Calculated properties

formula  space group  theory  ΔH<sub>f</sub> [eV/atom]
Ag<sub>31</sub>Cu<sub>15</sub>Hg<sub>2</sub>(PO<sub>4</sub>)<sub>16</sub>  P1  r²SCAN  -1.24
Co2Mn3O8  P4332  r2SCAN+U  -1.70
V<sub>6</sub>N<sub>7</sub>  P-6m2  r²SCAN  -1.17
Ni<sub>5</sub>Ge<sub>4</sub>Si  P2<sub>1</sub>/c  r²SCAN  -0.30